First-principles data

formula; space group; system; functional; electronic density of states near the Fermi level (within about 0.2 eV) [states/eV per atom]
Ba2InAsP; P21/m; at 0.5 GPa; LDA; 0.427